DFT results

At the HSE06 level, CuIn3N2S2 (P-4m2) shows a lowest optical phonon at the zone centre (negative if imaginary) of 62.32 cm⁻¹.
According to r2SCAN+rVV10, MoNbS8Ta2 (No. 25) has a density of states within about 0.4 eV of the Fermi level of 0.513 states/eV per atom.
According to PET-OMAD-S (machine-learned potential), InSTl (No. 63) (biaxial ε∥ = -0.8%, (001) plane) (remark: without LO-TO splitting) has a highest zone-center phonon frequency of 218 cm⁻¹.
At the LDA level, ordered Hf0.75Ti0.25C (No. 221) shows a density of states within about 0.2 eV of the Fermi level of 0.133 states/eV per atom.
At the MACE-MPA-0 (machine-learned potential) level, BaCaPtO3 (C2/m) shows a bulk modulus of 98 GPa.
According to PBEsol, IrPtScSn (No. 119) has a resistivity times mean free path, ρλ (mean over directions) of 54.37 10⁻¹⁶ Ω m², a resistivity times mean free path, ρλ (in the basal plane) of 77.50 10⁻¹⁶ Ω m², a resistivity times mean free path, ρλ (along c) of 34.05 10⁻¹⁶ Ω m², a Poisson's ratio (Hill average) of 0.326, a longitudinal speed of sound in a polycrystal of 4.536 km/s and a transverse speed of sound in a polycrystal of 2.304 km/s.
According to HSE06, Cl6FrRu (No. 148) (remark: not the ground state) has a formation energy of -1.0 eV per atom.
According to LDA, ordered MgS0.25Se0.5Te0.25 (No. 115) (remark: doubtful) has a hole mass (harmonic mean over directions) of 0.669 m_e.
According to LDA, BiLa2O2 (No. 139) has a volume of 22 Å³ per atom.
At the HSE06+D3 level, BrS (No. 41) (under 2 GPa pressure) (remark: without LO-TO splitting) shows a highest zone-center phonon frequency of 564 cm⁻¹.
According to r2SCAN+rVV10, PSbZn (No. 156) (same cell size and shape as HgSbP) has a lowest optical phonon at the zone centre (negative if imaginary) of 71.42 cm⁻¹.
According to PBEsol+DMFT, Se4Sn2Te2Ti (No. 12) has a largest lasting moment of a d shell in the paramagnet of 0.066 μB, a largest instantaneous moment of a d shell of 1.466 μB and a mass enhancement of the quasiparticles of 1.032.
At the LDA level, Br2Cl2Cs2Pb (No. 139) shows a hole mass (harmonic mean over directions) of 0.381 m_e.
At the PET-OMat-S (machine-learned potential) level, D022 NbNi3 (uniaxial [110] strain of +1%) (remark: without LO-TO splitting) shows a highest zone-center phonon frequency of 238 cm⁻¹.
At the r2SCAN-L level, Pt2Mo-type MoNi2 (Immm) shows a density of states within about 0.2 eV of the Fermi level of 0.735 states/eV per atom and a mean Fermi velocity of 3.775 10⁵ m/s.
According to PET-OMAD-S (machine-learned potential), BeHg4Se5 (No. 82) (biaxial ε∥ = +2%, (001) plane) has a lowest optical phonon at the zone centre (negative if imaginary) of 23.45 cm⁻¹.
According to r2SCAN+SOC, GaRuTi (No. 189) has a density of states within about 0.2 eV of the Fermi level of 0.302 states/eV per atom.
According to MACE-MPA-0 (machine-learned potential), Cu6InSn (No. 187) has a lowest optical phonon at the zone centre (negative if imaginary) of 73.84 cm⁻¹.
At the SevenNet-l3i5 (machine-learned potential) level, AgSe2Y (No. 12) (biaxial ε∥ = +0.5%, (010) plane) shows an energy relative to the unstrained cell of 0.291 meV/atom and a mean in-plane stress, positive in tension of 0.350 GPa.
At the r2SCAN+rVV10 level, C4V3Zr (No. 25) (same cell size and shape as TiV3C4) shows a density of states within about 0.2 eV of the Fermi level of 0.448 states/eV per atom.
At the PBEsol level, Ag2BaGa3 (No. 191) shows a bulk modulus of 66 GPa.
At the HSE06 level, Cu2Ga6LaY (No. 38) shows a calculated band gap of 0.0 eV.
According to PBEsol, Cl2HK (No. 140) (same cell size and shape as KHBr2) (remark: without LO-TO splitting) has a highest zone-center phonon frequency of 935 cm⁻¹.
At the CHGNet 0.3.0 (machine-learned potential) level, FeSi-type ruthenium monosilicide (No. 198) (uniaxial [001] strain of -3%) shows a volume of 13 Å³ per atom.
According to HSE06, ordered Ti0.75Zr0.25Ru (No. 47) has a density of states within about 0.2 eV of the Fermi level of 0.173 states/eV per atom.
At the r2SCAN level, GeIrMo (No. 74) shows a formation energy of -0.1 eV per atom.
According to HSEsol, Ni3C (nickel carbide) (No. 167) (+2% strain along the [11-20] axis, no transverse cell relaxation) has a calculated band gap of 0.0 eV.
At the B3PW91 level, Al4AsB2P5 (No. 156) shows a calculated smallest direct gap of 1.867 eV.
According to SCAN+rVV10, Fe3Hf2Ru3Si3Ti (No. 44) has a hole mass (harmonic mean over directions) of 0.306 m_e.
At the LC-ωPBE+SOC level, S6Se2Sn3Zr (No. 166) (same cell size and shape as TiSn3S6Se2) shows a calculated band gap of 5.6 eV.
At the r2SCAN level, CaLaSe2 (No. 166) shows a volume of 27 Å³ per atom.
According to PBEsol, scheelite-type calcium molybdate (No. 88) (+2% biaxial (001) strain at constant perpendicular cell length) has a static dielectric constant of 13. As measured, unstrained CaMoO4 (I41/a) has a static permittivity of 9.5 (ceramic, microwave, sintered with Y2O3-Li2O aid at 775 C).